DFT results

We ran r2SCAN+rVV10 on RhAs2 (P21/c) and found that its shear modulus is 93 GPa and its Young's modulus is 232 GPa. When TiPd2Al3 (P4/mmm) is calculated with r2SCAN meta-GGA, the shear modulus is 65 GPa and the Young's modulus is 170 GPa. When spinel ZnRh2O4 is calculated with r2SCAN meta-GGA, the shear modulus is 63 GPa and the Young's modulus is 171 GPa. When LaAsS (Pnma) is calculated with r2SCAN+rVV10, the shear modulus is 46 GPa and the Young's modulus is 115 GPa.